According to r²SCAN, the Ta-W compound Ta$_5$W$_4$ (P$\bar{3}$m1, trigonal) (on the lattice of Cr5W4) has an average DOS within approximately ±0.2 eV of the Fermi level of 0.444 states/eV per atom.
According to HISS+SOC, the Mg-Ag compound MgAg$_5$ (C2/m, monoclinic) has an average DOS within approximately ±0.2 eV of the Fermi level of 0.225 states/eV per atom.
According to GGA-PBEsol, the francium silver fluoride Fr$_2$AgF$_6$ (Fm$\bar{3}$m, cubic) (remark: doubtful: the average over energy may be far from the value at the Fermi level itself, and can even change the other way) has an average DOS within approximately ±0.2 eV of the Fermi level of 1.130 states/eV per atom.
At the LDA level, the Mg-Pd-Al compound Mg$_2$PdAl (P4/mmm, tetragonal) shows an average DOS within approximately ±0.2 eV of the Fermi level of 0.349 states/eV per atom and a ⟨v$_F$⟩ of 9.116 10⁵ m/s.